Simulation summary

We ran r²SCAN on monoclinic MgZn11Ga (C2/m) and found that its unscreened Drude plasma energy is 6.64 eV, its minimum Drude plasma frequency over polarization directions is 6.21 eV, its lowest bulk plasmon energy is 12.23 eV, its −ε1/ε2 at 633 nm is 1.2, its absorptance averaged over the solar spectrum in the opaque limit is 17 % and its VLT (10 nm film) is 10 %. When tetragonal La3MgCu2 (P4/mmm) is calculated with r²SCAN, the unscreened Drude plasma energy is 3.96 eV, the minimum Drude plasma frequency over polarization directions is 3.19 eV, the lowest bulk plasmon energy is 10.85 eV, the −ε1/ε2 at 633 nm is 0.40, the absorptance averaged over the solar spectrum in the opaque limit is 39 % and the VLT (10 nm film) is 29 %. When orthorhombic VMn3Ru4 (Pmmm) is calculated with r²SCAN, the unscreened Drude plasma energy is 4.53 eV, the minimum Drude plasma frequency over polarization directions is 4.21 eV, the lowest bulk plasmon energy is 9.87 eV, the absorptance averaged over the solar spectrum in the opaque limit is 37 %, the VLT (10 nm film) is 11 % and the energy width ΔE of the hyperbolic window is 0.00 eV. We ran r²SCAN on tetragonal CuAlOSe (P4/nmm) and found that its unscreened Drude plasma energy is 1.97 eV, its minimum Drude plasma frequency over polarization directions is 0.99 eV, its lowest bulk plasmon energy is 12.46 eV, its absorptance averaged over the solar spectrum in the opaque limit is 65 %, its VLT (10 nm film) is 39 % and its energy width ΔE of the hyperbolic window is 0.11 eV.